Compound & Symmetry & Method & Density [g/cm³] & Energy above competing phases [meV/atom] & Cohesive energy [eV/atom] \\
\hline
Cd2HgO3 & R-3m & r2SCAN & 8.68 & 7 & 2.83 \\